Computed values

| Crystal | Symmetry | Theory | min. Br–1NN distance [Å] | Longest Br bond length in the first coordination shell [Å] |
|---|---|---|---|---|
| TaNbO2Br4I2 | Cm, No. 8 | r2SCAN+D3(BJ) | 2.436 | 2.445 |
| TeBr3 | Cm, No. 8 | HSE06+D3 | 2.535 | 2.857 |